Simulation summary

| Crystal | Symmetry | System | Theory | Remark | Result |
|---|---|---|---|---|---|
| strontium aluminum oxide SrAl<sub>4</sub>O<sub>7</sub> | C2/c | Cu<sub>Al</sub> defect (site 2 of 2), site fraction 1/16 | r2SCAN | - | cell spin magnetic moment 2 Bohr magnetons; maximum local spin moment 0.986 Bohr magnetons |
| NpSbSe | P4/nmm | Br<sub>Se</sub> defect, site fraction 1/8 | HISS | - | cell spin magnetic moment 31.49 Bohr magnetons; maximum local spin moment 3.759 Bohr magnetons |
| cubic antiperovskite SnCa<sub>3</sub>O | - | Sb<sub>Sn</sub> defect, site fraction 1/8 | r2SCAN | doubtful | cell spin magnetic moment 0.250 Bohr magnetons; maximum local spin moment 0.006 Bohr magnetons |
| scandium molybdenum oxide Sc<sub>6</sub>MoO<sub>12</sub> | R-3 | Sn<sub>Sc</sub> defect, site fraction 1/18 | vdW-DF-C09 | - | cell spin magnetic moment 1 Bohr magnetons; maximum local spin moment 0.663 Bohr magnetons |
| zinc indium sulfide Zn<sub>2</sub>In<sub>2</sub>S<sub>5</sub> | R3m | P<sub>S</sub> defect (next to 1 Zn), site fraction 1/20 | HISS | doubtful | cell spin magnetic moment 1 Bohr magnetons |
| silver copper chloride Ag<sub>3</sub>CuCl<sub>4</sub> | I-42m | Mn<sub>Cu</sub> defect, site fraction 1/4 | WC | doubtful: the moment doesn't fit the electron count, so bands are partly filled on this k-mesh | cell spin magnetic moment 4.837 Bohr magnetons; maximum local spin moment 4.171 Bohr magnetons |
| CdMg<sub>2</sub>TeO<sub>6</sub> | R3 | V<sub>Te</sub>[0] defect, supercell of 40 atoms | r2SCAN | - | cell spin magnetic moment 6 Bohr magnetons; maximum local spin moment 0.833 Bohr magnetons |
| Rb2MgCdF6 | Fm-3m | neutral Rb vacancy, 30-atom cell | PBEsol | - | cell spin magnetic moment 1 Bohr magnetons; maximum local spin moment 0.072 Bohr magnetons |